First-principles data

formula	space group	method	net magnetization [μB/atom]
Cs2KMn2Br7	I4/mmm	r2SCAN+U+rVV10	0.00